In2BNP2 (Cm, no. 8); optPBE-vdW; ΔE_f -0.08 eV/atom
Ba2Bi2O2Te3 (C2/m, no. 12); r²SCAN+D3(BJ) (remark: doubtful: it includes the strain energy of another functional's geometry); ΔE_f -1.58 eV/atom
PbSnO3 (R-3); optB88-vdW (remark: doubtful: it relaxed to a cell whose proportions differ from the given one's by over 8%); ΔE_f -1.66 eV/atom
Ti6HfAl (P-6m2); TM; ΔE_f -0.07 eV/atom
intermetallic MgAuPdZn (F-43m, no. 216); r²SCAN-L; ΔE_f -0.50 eV/atom
MgTiAuPt (F-43m); r2SCAN; ΔE_f -0.70 eV/atom
Nb2Ni (Fmmm); HSE06; ΔE_f -0.07 eV/atom
Ca4O3F2 (C2/m, no. 12); PBEsol; ΔE_f -3.28 eV/atom